{"compound": "amorphous InGaZnO4 of low density (5.53 g/cm³)", "system": "O atom (neighbours Ga at 1.92 Å (which has 4 O), Zn at 1.98 Å (4 O), In at 2.27 Å (4 O), In at 2.33 Å (6 O); 3.16 Å from the defect) at an O vacancy (charge +1; the missing O was bonded to 1 In, 1 Ga and 1 Zn; nearest metals In at 2.3 Å, Zn at 2.3 Å, Ga at 2.6 Å, Zn at 3.2 Å and Zn at 3.4 Å)", "method": "HSE06 on r²SCAN geometries", "remark": "not checked against measurements; a learned potential made the glass; it may ionize in a larger cell", "isotropic ¹⁷O hyperfine coupling [MHz]": -80.9, "principal ¹⁷O hyperfine value (smallest in size) [MHz]": -73.0, "principal ¹⁷O hyperfine value (middle in size) [MHz]": -73.2, "principal ¹⁷O hyperfine value (largest in size) [MHz]": -96.6}
{"compound": "a-In–Ga–Zn–O with cation ratio In:Ga:Zn = 1:3:2", "system": "O atom (neighbours Ga at 1.83 Å (which has 3 O), In at 2.07 Å (5 O), In at 2.28 Å (6 O); 3.05 Å from the defect) at an O vacancy (charge +1; the missing O was bonded to 1 In and 2 Ga; nearest metals Ga at 1.8 Å, Ga at 1.8 Å, In at 2.5 Å, Ga at 3.0 Å and Zn at 3.2 Å)", "method": "DFT-r2SCAN", "remark": "not checked against measurements; a learned potential made the glass; this form is never the stable one in HSE06", "isotropic ¹⁷O hyperfine coupling [MHz]": -30.4, "principal ¹⁷O hyperfine value (smallest in size) [MHz]": -15.2, "principal ¹⁷O hyperfine value (middle in size) [MHz]": -16.1, "principal ¹⁷O hyperfine value (largest in size) [MHz]": -60.0}
{"compound": "amorphous ternary oxide containing gallium and zinc in a mole ratio of 1 to 5", "system": "O atom (neighbours Zn at 1.96 Å (which has 4 O), Zn at 1.98 Å (4 O), Zn at 1.99 Å (3 O), Zn at 2.09 Å (4 O); 3.19 Å from the defect) at an O vacancy holding one H (charge 0; as H on metal; the missing O was bonded to 5 Zn; nearest metals Zn at 2.0 Å, Zn at 2.2 Å, Zn at 2.2 Å, Zn at 2.4 Å and Zn at 2.4 Å)", "method": "HSE06 on r²SCAN geometries", "remark": "not checked against measurements; a learned potential made the glass; it may ionize in a larger cell; this form is never the stable one in HSE06", "isotropic ¹⁷O hyperfine coupling [MHz]": -44.9, "principal ¹⁷O hyperfine value (smallest in size) [MHz]": -39.4, "principal ¹⁷O hyperfine value (middle in size) [MHz]": -39.6, "principal ¹⁷O hyperfine value (largest in size) [MHz]": -55.6}
{"compound": "amorphous ternary oxide containing indium and gallium in a mole ratio of 1 to 1", "system": "O atom (neighbours Ga at 1.88 Å (which has 4 O), In at 2.22 Å (5 O), In at 2.23 Å (6 O), In at 2.37 Å (6 O); 3.46 Å from the defect) at an O vacancy (charge +1; the missing O was bonded to 2 In and 1 Ga; nearest metals In at 1.9 Å, In at 2.0 Å, Ga at 2.3 Å, Ga at 3.6 Å and Ga at 3.6 Å)", "method": "LAK on r²SCAN geometries", "remark": "not checked against measurements; a learned potential made the glass; this form is never the stable one in HSE06", "isotropic ¹⁷O hyperfine coupling [MHz]": -45.3, "principal ¹⁷O hyperfine value (smallest in size) [MHz]": -37.3, "principal ¹⁷O hyperfine value (middle in size) [MHz]": -37.7, "principal ¹⁷O hyperfine value (largest in size) [MHz]": -60.9}
{"compound": "a-In–Ga–Zn–O with cation ratio In:Ga:Zn = 1:3:6", "system": "O atom (neighbours Ga at 1.92 Å (which has 4 O), Zn at 1.96 Å (4 O), In at 2.09 Å (5 O); 1.95 Å from the defect) at an O vacancy (charge +1; the missing O was bonded to 1 In, 2 Ga and 1 Zn; nearest metals Ga at 1.7 Å, Zn at 1.9 Å, In at 2.5 Å, Ga at 2.7 Å and Ga at 3.0 Å)", "method": "LAK on r²SCAN geometries", "remark": "not checked against measurements; a learned potential made the glass; it may ionize in a larger cell; this form is never the stable one in HSE06", "isotropic ¹⁷O hyperfine coupling [MHz]": -101, "principal ¹⁷O hyperfine value (smallest in size) [MHz]": -94.0, "principal ¹⁷O hyperfine value (middle in size) [MHz]": -94.0, "principal ¹⁷O hyperfine value (largest in size) [MHz]": -115}
{"compound": "a-In–Ga–Zn–O with cation ratio In:Ga:Zn = 5:1:3", "system": "O atom (neighbours Ga at 1.86 Å (which has 4 O), Zn at 1.97 Å (4 O), In at 2.19 Å (5 O), In at 2.35 Å (6 O); 3.06 Å from the defect) at an O vacancy holding one H (charge 0; as H on metal; the missing O was bonded to 2 In, 1 Ga and 1 Zn; nearest metals In at 2.0 Å, In at 2.0 Å, In at 2.6 Å, In at 3.3 Å and Ga at 3.5 Å)", "method": "LAK on r²SCAN geometries", "remark": "not checked against measurements; a learned potential made the glass; the structure isn't a minimum in HSE06; it may ionize in a larger cell; this form is never the stable one in HSE06", "isotropic ¹⁷O hyperfine coupling [MHz]": -42.5, "principal ¹⁷O hyperfine value (smallest in size) [MHz]": -34.8, "principal ¹⁷O hyperfine value (middle in size) [MHz]": -35.0, "principal ¹⁷O hyperfine value (largest in size) [MHz]": -57.7}
{"compound": "amorphous ternary oxide containing gallium and zinc in a mole ratio of 5 to 1", "system": "O atom (neighbours Ga at 1.93 Å (which has 4 O), Ga at 1.94 Å (4 O), Ga at 2.13 Å (4 O), Ga at 2.16 Å (4 O); 1.75 Å from the defect) at an O vacancy (charge +1; the missing O was bonded to 2 Ga and 2 Zn; nearest metals Ga at 2.0 Å, Ga at 2.1 Å, Zn at 2.5 Å, Zn at 2.7 Å and Ga at 3.1 Å)", "method": "LAK on r²SCAN geometries", "remark": "not checked against measurements; a learned potential made the glass; this form is never the stable one in HSE06", "isotropic ¹⁷O hyperfine coupling [MHz]": -233, "principal ¹⁷O hyperfine value (smallest in size) [MHz]": -224, "principal ¹⁷O hyperfine value (middle in size) [MHz]": -224, "principal ¹⁷O hyperfine value (largest in size) [MHz]": -252}
{"compound": "a-In–Ga–Zn–O with cation ratio In:Ga:Zn = 2:3:1", "system": "O atom (neighbours Ga at 1.83 Å (which has 3 O), In at 2.22 Å (5 O), In at 2.26 Å (6 O); 3.17 Å from the defect) at an O vacancy (charge +1; the missing O was bonded to 2 Ga and 1 Zn; nearest metals Ga at 1.8 Å, Ga at 1.8 Å, Zn at 2.7 Å, Ga at 3.5 Å and Zn at 3.5 Å)", "method": "DFT-r2SCAN", "remark": "not checked against measurements; a learned potential made the glass; this form is never the stable one in HSE06", "isotropic ¹⁷O hyperfine coupling [MHz]": -30.2, "principal ¹⁷O hyperfine value (smallest in size) [MHz]": -4.8, "principal ¹⁷O hyperfine value (middle in size) [MHz]": -5.5, "principal ¹⁷O hyperfine value (largest in size) [MHz]": -80.2}
{"compound": "amorphous ternary oxide containing gallium and zinc in a mole ratio of 2 to 1", "system": "O atom (neighbours Ga at 1.86 Å (which has 4 O), Ga at 1.89 Å (4 O), Ga at 2.20 Å (4 O); 1.62 Å from the defect) at an O vacancy (charge +1; the missing O was bonded to 3 Ga; nearest metals Ga at 1.6 Å, Ga at 1.9 Å, Ga at 2.1 Å, Zn at 3.2 Å and Ga at 3.2 Å)", "method": "DFT-r2SCAN", "remark": "not checked against measurements; a learned potential made the glass; this form is never the stable one in HSE06", "isotropic ¹⁷O hyperfine coupling [MHz]": -113, "principal ¹⁷O hyperfine value (smallest in size) [MHz]": -98.0, "principal ¹⁷O hyperfine value (middle in size) [MHz]": -98.0, "principal ¹⁷O hyperfine value (largest in size) [MHz]": -145}
{"compound": "amorphous ternary oxide containing indium and zinc in a mole ratio of 1 to 2", "system": "O atom (neighbours Zn at 1.98 Å (which has 4 O), In at 2.11 Å (6 O), In at 2.13 Å (4 O), Zn at 2.26 Å (5 O); 2.56 Å from the defect) at an O vacancy (charge +1; the missing O was bonded to 4 In; nearest metals In at 1.9 Å, In at 2.0 Å, In at 2.5 Å, Zn at 2.9 Å and In at 3.0 Å)", "method": "LAK on r²SCAN geometries", "remark": "not checked against measurements; a learned potential made the glass; it may ionize in a larger cell; this form is never the stable one in HSE06", "isotropic ¹⁷O hyperfine coupling [MHz]": -68.9, "principal ¹⁷O hyperfine value (smallest in size) [MHz]": -57.8, "principal ¹⁷O hyperfine value (middle in size) [MHz]": -58.3, "principal ¹⁷O hyperfine value (largest in size) [MHz]": -90.6}
{"compound": "a-In–Ga–Zn–O with cation ratio In:Ga:Zn = 1:4:1", "system": "O atom (neighbours Ga at 1.89 Å (which has 3 O), In at 2.15 Å (5 O), In at 2.15 Å (5 O), Ga at 2.25 Å (5 O); 2.53 Å from the defect) at an O vacancy (charge +1; the missing O was bonded to 1 In and 2 Ga; nearest metals Ga at 1.7 Å, In at 2.2 Å, Ga at 2.7 Å, In at 3.4 Å and Ga at 3.4 Å)", "method": "HSE06 on r²SCAN geometries", "remark": "not checked against measurements; a learned potential made the glass; this form is never the stable one in HSE06", "isotropic ¹⁷O hyperfine coupling [MHz]": -96.0, "principal ¹⁷O hyperfine value (smallest in size) [MHz]": -83.0, "principal ¹⁷O hyperfine value (middle in size) [MHz]": -84.0, "principal ¹⁷O hyperfine value (largest in size) [MHz]": -122}
{"compound": "amorphous ternary oxide containing indium and gallium in a mole ratio of 1 to 2", "system": "O atom (neighbours Ga at 1.86 Å (which has 5 O), Ga at 1.89 Å (3 O), Ga at 1.99 Å (5 O); 3.02 Å from the defect) at an O vacancy (charge +1; the missing O was bonded to 3 Ga; nearest metals Ga at 1.9 Å, Ga at 2.0 Å, Ga at 2.5 Å, In at 3.2 Å and Ga at 3.3 Å)", "method": "HSE06 on r²SCAN geometries", "remark": "not checked against measurements; a learned potential made the glass; it may ionize in a larger cell; this form is never the stable one in HSE06", "isotropic ¹⁷O hyperfine coupling [MHz]": -70.3, "principal ¹⁷O hyperfine value (smallest in size) [MHz]": -58.9, "principal ¹⁷O hyperfine value (middle in size) [MHz]": -59.5, "principal ¹⁷O hyperfine value (largest in size) [MHz]": -92.5}
{"compound": "amorphous In-Zn oxide (In:Zn = 1:3)", "system": "O atom (neighbours Zn at 1.91 Å (which has 4 O), Zn at 1.92 Å (3 O), Zn at 1.98 Å (4 O), Zn at 2.03 Å (4 O); 2.33 Å from the defect) with the most spin in its sphere at an O vacancy holding two H (charge +1; as two H on metals; the missing O was bonded to 1 In and 3 Zn; nearest metals In at 1.9 Å, Zn at 2.1 Å, Zn at 2.2 Å, Zn at 2.4 Å and In at 3.3 Å)", "method": "HSE06 on r²SCAN geometries", "remark": "a learned potential made the glass; the structure isn't a minimum in HSE06; this form is never the stable one in HSE06", "isotropic ¹⁷O hyperfine coupling [MHz]": -28.0, "principal ¹⁷O hyperfine value (smallest in size) [MHz]": 18.0, "principal ¹⁷O hyperfine value (middle in size) [MHz]": 18.0, "principal ¹⁷O hyperfine value (largest in size) [MHz]": -119}
{"compound": "amorphous In-Ga-Zn oxide (In:Ga:Zn = 3:1:2)", "system": "O atom (neighbours Zn at 1.98 Å (which has 4 O), Zn at 1.99 Å (4 O), In at 2.12 Å (5 O), In at 2.20 Å (4 O); 2.84 Å from the defect) at an O vacancy (charge +1; the missing O was bonded to 4 In; nearest metals In at 1.9 Å, In at 2.2 Å, In at 2.3 Å, In at 2.4 Å and Ga at 3.4 Å)", "method": "DFT-r2SCAN", "remark": "not checked against measurements; a learned potential made the glass; it may ionize in a larger cell", "isotropic ¹⁷O hyperfine coupling [MHz]": -91.0, "principal ¹⁷O hyperfine value (smallest in size) [MHz]": -74.0, "principal ¹⁷O hyperfine value (middle in size) [MHz]": -74.0, "principal ¹⁷O hyperfine value (largest in size) [MHz]": -124}
{"compound": "a-In–Ga–Zn–O with cation ratio In:Ga:Zn = 1:1:4", "system": "O atom (neighbours Zn at 1.90 Å (which has 4 O), Zn at 1.95 Å (4 O), Zn at 1.97 Å (4 O), Zn at 2.10 Å (4 O); 3.32 Å from the defect) at an O vacancy holding one H (charge 0; as H on metal; the missing O was bonded to 4 Zn; nearest metals Zn at 1.5 Å, Zn at 2.3 Å, Zn at 2.9 Å, Zn at 3.1 Å and Zn at 3.2 Å)", "method": "HSE06 on r²SCAN geometries", "remark": "not checked against measurements; a learned potential made the glass; it may ionize in a larger cell; this form is never the stable one in HSE06", "isotropic ¹⁷O hyperfine coupling [MHz]": -48.6, "principal ¹⁷O hyperfine value (smallest in size) [MHz]": -42.4, "principal ¹⁷O hyperfine value (middle in size) [MHz]": -42.6, "principal ¹⁷O hyperfine value (largest in size) [MHz]": -60.9}
{"compound": "amorphous ternary oxide containing indium and zinc in a mole ratio of 2 to 1", "system": "O atom (neighbours In at 2.10 Å (which has 6 O), In at 2.18 Å (6 O), In at 2.23 Å (6 O); 2.8 Å from the defect) at an O vacancy (charge +1; the missing O was bonded to 3 In; nearest metals In at 2.0 Å, In at 2.1 Å, In at 2.9 Å, In at 3.2 Å and In at 3.7 Å)", "method": "HSE06 on r²SCAN geometries", "remark": "not checked against measurements; a learned potential made the glass; it may ionize in a larger cell; this form is never the stable one in HSE06", "isotropic ¹⁷O hyperfine coupling [MHz]": -70.7, "principal ¹⁷O hyperfine value (smallest in size) [MHz]": -64.2, "principal ¹⁷O hyperfine value (middle in size) [MHz]": -64.8, "principal ¹⁷O hyperfine value (largest in size) [MHz]": -83.1}
{"compound": "a-Ga2O3", "system": "O atom (neighbours Ga at 1.85 Å (which has 4 O), Ga at 1.96 Å (4 O), Ga at 2.07 Å (5 O); 2.6 Å from the defect) at an O vacancy (charge +1; the missing O was bonded to 3 Ga; nearest metals Ga at 1.7 Å, Ga at 2.3 Å, Ga at 3.1 Å, Ga at 3.3 Å and Ga at 3.6 Å)", "method": "LAK on r²SCAN geometries", "remark": "not checked against measurements; a learned potential made the glass; this form is never the stable one in HSE06", "isotropic ¹⁷O hyperfine coupling [MHz]": -60.6, "principal ¹⁷O hyperfine value (smallest in size) [MHz]": -51.3, "principal ¹⁷O hyperfine value (middle in size) [MHz]": -51.9, "principal ¹⁷O hyperfine value (largest in size) [MHz]": -78.4}
{"compound": "a-In–Ga–Zn–O with cation ratio In:Ga:Zn = 4:1:1", "system": "O atom (neighbours Ga at 1.80 Å (which has 3 O), Zn at 1.95 Å (4 O), In at 2.19 Å (6 O); 1.92 Å from the defect) at an O vacancy holding one H (charge 0; as H on metal; the missing O was bonded to 2 In, 1 Ga and 1 Zn; nearest metals Zn at 2.0 Å, In at 2.3 Å, In at 2.3 Å, Ga at 2.3 Å and Ga at 3.3 Å)", "method": "HSE06 on r²SCAN geometries", "remark": "not checked against measurements; a learned potential made the glass; it may ionize in a larger cell; this form is never the stable one in HSE06", "isotropic ¹⁷O hyperfine coupling [MHz]": -49.3, "principal ¹⁷O hyperfine value (smallest in size) [MHz]": -37.6, "principal ¹⁷O hyperfine value (middle in size) [MHz]": -38.1, "principal ¹⁷O hyperfine value (largest in size) [MHz]": -72.2}
{"compound": "amorphous ternary oxide containing gallium and zinc in a mole ratio of 1 to 2", "system": "O atom (neighbours Ga at 1.85 Å (which has 3 O), Ga at 1.85 Å (4 O), Zn at 2.02 Å (4 O); 5.17 Å from the defect) at an O vacancy holding one H (charge 0; as H on metal; the missing O was bonded to 2 Ga and 2 Zn; nearest metals Ga at 1.8 Å, Zn at 2.6 Å, Zn at 2.8 Å, Zn at 3.3 Å and Ga at 3.4 Å)", "method": "DFT-r2SCAN", "remark": "not checked against measurements; a learned potential made the glass; this form is never the stable one in HSE06", "isotropic ¹⁷O hyperfine coupling [MHz]": -32.8, "principal ¹⁷O hyperfine value (smallest in size) [MHz]": -20.9, "principal ¹⁷O hyperfine value (middle in size) [MHz]": -21.2, "principal ¹⁷O hyperfine value (largest in size) [MHz]": -56.4}
{"compound": "a-In–Ga–Zn–O with cation ratio In:Ga:Zn = 5:1:6", "system": "O atom (neighbours Zn at 1.95 Å (which has 4 O), Zn at 1.98 Å (4 O), Zn at 2.04 Å (5 O), In at 2.21 Å (4 O); 3.39 Å from the defect) at an O vacancy (charge +1; the missing O was bonded to 1 In, 1 Ga and 2 Zn; nearest metals Ga at 1.9 Å, In at 2.0 Å, Zn at 2.0 Å, Zn at 2.8 Å and Zn at 2.9 Å)", "method": "DFT-r2SCAN", "remark": "not checked against measurements; a learned potential made the glass; it may ionize in a larger cell; this form is never the stable one in HSE06", "isotropic ¹⁷O hyperfine coupling [MHz]": -39.1, "principal ¹⁷O hyperfine value (smallest in size) [MHz]": -30.6, "principal ¹⁷O hyperfine value (middle in size) [MHz]": -31.1, "principal ¹⁷O hyperfine value (largest in size) [MHz]": -55.7}
{"compound": "amorphous In-Ga-Zn oxide (In:Ga:Zn = 1:1:2)", "system": "O atom (neighbours Ga at 1.79 Å (which has 3 O), Zn at 1.96 Å (4 O), Zn at 2.00 Å (4 O); 2.65 Å from the defect) at an O vacancy (charge +1; the missing O was bonded to 2 Ga and 1 Zn; nearest metals Ga at 1.6 Å, Ga at 2.0 Å, Zn at 2.3 Å, Zn at 3.5 Å and Ga at 3.6 Å)", "method": "DFT-r2SCAN", "remark": "not checked against measurements; a learned potential made the glass; this form is never the stable one in HSE06", "isotropic ¹⁷O hyperfine coupling [MHz]": -33.3, "principal ¹⁷O hyperfine value (smallest in size) [MHz]": -19.2, "principal ¹⁷O hyperfine value (middle in size) [MHz]": -20.0, "principal ¹⁷O hyperfine value (largest in size) [MHz]": -60.6}
{"compound": "amorphous ternary oxide containing indium and gallium in a mole ratio of 3 to 1", "system": "O atom (neighbours In at 2.03 Å (which has 4 O), In at 2.07 Å (5 O), In at 2.20 Å (6 O); 2.48 Å from the defect) at an O vacancy (charge +1; the missing O was bonded to 2 In and 1 Ga; nearest metals Ga at 1.8 Å, In at 2.1 Å, In at 2.7 Å, In at 2.9 Å and In at 3.7 Å)", "method": "LAK on r²SCAN geometries", "remark": "not checked against measurements; a learned potential made the glass; this form is never the stable one in HSE06", "isotropic ¹⁷O hyperfine coupling [MHz]": -28.3, "principal ¹⁷O hyperfine value (smallest in size) [MHz]": -19.2, "principal ¹⁷O hyperfine value (middle in size) [MHz]": -19.9, "principal ¹⁷O hyperfine value (largest in size) [MHz]": -45.9}
{"compound": "amorphous ternary oxide containing indium and gallium in a mole ratio of 2 to 1", "system": "O atom (neighbours In at 2.17 Å (which has 5 O), In at 2.18 Å (6 O), In at 2.22 Å (5 O), In at 2.29 Å (6 O); 3.82 Å from the defect) at an O vacancy holding one H (charge 0; as H on metal; the missing O was bonded to 2 In and 1 Ga; nearest metals In at 1.9 Å, In at 2.0 Å, Ga at 2.7 Å, In at 3.4 Å and In at 3.6 Å)", "method": "HSE06 on r²SCAN geometries", "remark": "not checked against measurements; a learned potential made the glass; it may ionize in a larger cell; this form is never the stable one in HSE06", "isotropic ¹⁷O hyperfine coupling [MHz]": -58.9, "principal ¹⁷O hyperfine value (smallest in size) [MHz]": -46.2, "principal ¹⁷O hyperfine value (middle in size) [MHz]": -46.9, "principal ¹⁷O hyperfine value (largest in size) [MHz]": -83.6}
{"compound": "a-In–Ga–Zn–O with cation ratio In:Ga:Zn = 1:2:1", "system": "O atom (neighbours Ga at 1.88 Å (which has 4 O), Zn at 1.91 Å (3 O), Zn at 1.99 Å (5 O); 3.06 Å from the defect) at an O vacancy (charge +1; the missing O was bonded to 1 In, 1 Ga and 1 Zn; nearest metals In at 1.9 Å, Zn at 2.0 Å, Ga at 2.6 Å, Ga at 3.7 Å and Ga at 3.9 Å)", "method": "DFT-r2SCAN", "remark": "not checked against measurements; a learned potential made the glass; this form is never the stable one in HSE06", "isotropic ¹⁷O hyperfine coupling [MHz]": -66.0, "principal ¹⁷O hyperfine value (smallest in size) [MHz]": -45.0, "principal ¹⁷O hyperfine value (middle in size) [MHz]": -45.0, "principal ¹⁷O hyperfine value (largest in size) [MHz]": -107}